Calculated properties

Q: What does r²SCAN give for Sn4Ca in Cmcm?
A: The second-order elastic constant C11 is 73.5 GPa, the second-order elastic constant C12 is 47.5 GPa, the second-order elastic constant C13 is 36.4 GPa, the second-order elastic constant C22 is 66.2 GPa, the second-order elastic constant C23 is 28.6 GPa and the second-order elastic constant C33 is 65.1 GPa.

Task: estimate the r²SCAN result for NiPr3 in Pnma.
Answer: second-order elastic constant C44 6.6 GPa, second-order elastic constant C55 17.0 GPa and second-order elastic constant C66 17.8 GPa

Task: estimate the r²SCAN result for La2FeCoGe2C in Cm.
Answer: second-order elastic constant C46 8.1 GPa

Q: What does r²SCAN give for MnHoB4 in Pbam?
A: The second-order elastic constant C11 is 508 GPa, the second-order elastic constant C12 is 59.3 GPa, the second-order elastic constant C13 is 68.6 GPa, the second-order elastic constant C22 is 511 GPa, the second-order elastic constant C23 is 76.4 GPa and the second-order elastic constant C33 is 349 GPa.

Task: estimate the r²SCAN+U result for Ni4ZnMgO8 in C2/m.
Answer: second-order elastic constant C11 281 GPa, second-order elastic constant C12 93.0 GPa, second-order elastic constant C13 87.3 GPa, second-order elastic constant C22 356 GPa, second-order elastic constant C23 87.8 GPa and second-order elastic constant C33 243 GPa

Task: estimate the r²SCAN result for NiYLa in P2_1/m.
Answer: second-order elastic constant C11 63.9 GPa, second-order elastic constant C12 45.7 GPa, second-order elastic constant C13 20.4 GPa, second-order elastic constant C22 72.8 GPa, second-order elastic constant C23 15.3 GPa and second-order elastic constant C33 55.9 GPa

Q: What does r²SCAN+rVV10 give for ordered Ga0.75Al0.25Se in P6_3mc?
A: The second-order elastic constant C11 is 103 GPa, the second-order elastic constant C12 is 27.9 GPa, the second-order elastic constant C13 is 9.9 GPa, the second-order elastic constant C33 is 33.3 GPa and the second-order elastic constant C44 is 8.8 GPa.

Q: What does r²SCAN+U give for Cd2FeGeO4 in P1?
A: The second-order elastic constant C44 is 35.5 GPa, the second-order elastic constant C55 is 27.7 GPa, the second-order elastic constant C66 is 39.7 GPa, the second-order elastic constant C14 is 12.7 GPa, the second-order elastic constant C15 is 10.8 GPa and the second-order elastic constant C16 is 13.5 GPa.